Simulation summary

crystal  symmetry  functional  remark  result
CdCo3O4  Pm-3m  DFT-PBEsol  not the ground state  energy of mixing from CdO and CoO in the Fm-3m structure 170.3 meV/atom; Poisson's ratio (Hill average) 0.452; longitudinal speed of sound in a polycrystal 5.397 km/s; transverse speed of sound in a polycrystal 1.602 km/s; elastic Debye temperature 249.8 K
CoCdO$_{2}$  #123  AM05  doubtful: it includes the strain energy of another functional's geometry  energy of mixing from CdO and CoO in the Fm-3m structure 198.1 meV/atom